At the LAK ΔSCF on r²SCAN geometries level, an O atom (neighbours Ga at 1.80 Å (which has 4 O), In at 2.14 Å (6 O), In at 2.14 Å (6 O)) in amorphous In-Ga-Zn-O (In:Ga:Zn = 2:3:1) (non-defective cell, melt-quench realization 6) (remark: not checked against measurements; a learned potential made the glass) shows an O 1s core-level shift (CLS) from the mean O binding energy in the pristine film of -0.24 eV.

At the collision-limit rate theory on ωB97M-V//ωB97X-D3(BJ) level, the gas-phase abstraction Si(OCH3)4 + Br → Si(OCH2)(OCH3)3 + HBr (remark: no saddle was found, and the real rate may be far lower) shows an upper limit to log₁₀ k at 100 °C (high-pressure limit, k in cm³ molecule⁻¹ s⁻¹) of -13.9, an upper limit to log₁₀ k at 200 °C (high-pressure limit, k in cm³ molecule⁻¹ s⁻¹) of -12.4, an upper limit to log₁₀ k at 300 °C (high-pressure limit, k in cm³ molecule⁻¹ s⁻¹) of -11.4 and an upper limit to log₁₀ k at 400 °C (high-pressure limit, k in cm³ molecule⁻¹ s⁻¹) of -10.7.

At the PBE0-D3(BJ)/SMD//B3LYP-D4 level, the NH<sub>3</sub>-promoted hydrolytic scission of the Si-O bond in Si(OH)<sub>3</sub>-OGe(OH)<sub>3</sub>, modelling oxidized SiGe, in aqueous solution (associative attack at 1 molar etchant, with 3 more water molecules included explicitly) (remark: this method missed its lab check) shows a Gibbs energy change ΔG for forming the prereaction complex from the separated reactants at 25 °C of -10.6 kJ mol⁻¹, a G(TS1) − G(separated reactants) for Si–O bond formation with H transfer at 25 °C of 46.5 kJ mol⁻¹, a ΔG(INT) vs. separated reactants (adduct, 25 °C) of 27.5 kJ mol⁻¹, a Gibbs energy of the Si–O cleavage transition state (TS2) at 25 °C measured from the reactants at infinite separation of 52.3 kJ mol⁻¹ and a Gibbs free energy of the product complex relative to the separated reactants at 25 °C of 4.8 kJ mol⁻¹.

At the DFT (r2SCAN) level, diamond-structure Ge (Fd-3m) in which Se replaces 1.56% of the atoms (N_Se = 6.8×10²⁰ cm⁻³) (periodic dopants in charge state q = 0, undoped lattice parameters from r2SCAN) (remark: not checked against measurements) shows a theoretical strain-only band gap change ΔE<sub>g</sub> on doping of -0.029 eV.

At the rev-vdW-DF2 level, the band of the Al-O stretch of OH bonded to two Al (one mode per cell) at the reacting site after the step O-SiMe3* + AlMe3 → O-AlMe2* + SiMe4 (earlier: SiMe3(NMe2) binds at O-H and loses NMe2 as HNMe2) on hydroxylated α-Al<sub>2</sub>O<sub>3</sub>(0001) (15.3 bridging OH/nm²) (simulation cell of 1.4 nm²) (remark: not checked against measurements; the product may have lower forms; less sure, as it couples to atoms that were held) shows an out-of-plane IR intensity per cell of 18 km/mol.

At the r²SCAN-D4/SMD//B3LYP-D4 level, the aqueous cleavage of the Si-O bond of Si(GeH3)3-OH (a cluster model of SiGe) by HF (3 further explicit waters, etchant at 1 mol/L, associative path) (remark: this method missed its lab check) shows a Gibbs energy change ΔG for forming the prereaction complex from the separated reactants at 25 °C of 16.1 kJ mol⁻¹, a ΔG(INT) vs. separated reactants (adduct, 25 °C) of 52.3 kJ mol⁻¹, a free energy of the second transition state (Si–O bond breaking and 2 hydrogen transfers) with respect to the isolated reactants at 25 °C of 54.8 kJ mol⁻¹ and a Gibbs free energy of the product complex relative to the separated reactants at 25 °C of 17.3 kJ mol⁻¹.

According to r²SCAN+rVV10//rev-vdW-DF2, the reaction AlH3(N(CH3)3)* → AlH3* + N(CH3)3* on Ru(0001) precovered with 3.1 Me-amd per nm² (1.59 nm² cell, Me-amd: N,N'-dimethylacetamidinate) (remark: the same calculation in rev-vdW-DF2 missed its lab check on clean surfaces' barriers; the barrier may be too high, as the path starts above the reactants' lowest state; the clean surface's cell may differ in width) has a change in apparent activation energy relative to the clean surface, both measured from the gas phase of 1.19 eV.

At the r²SCAN + transition-state theory level, interstitial H in amorphous In-Al-Zn oxide (In:Al:Zn = 3:1:2) (154-atom sample no. 6) (remark: a learned potential made the glass; the activation energy is too high, to judge by measurements on In-Ga-Zn oxides) shows a base-10 logarithm of the defect diffusivity in cm²/s at 100 °C in the +1 charge state of -16.0, a base-10 logarithm of the defect diffusivity in cm²/s at 200 °C in the +1 charge state of -12.9, a base-10 logarithm of the defect diffusivity in cm²/s at 300 °C in the +1 charge state of -10.9 and a base-10 logarithm of the defect diffusivity in cm²/s at 400 °C in the +1 charge state of -9.5.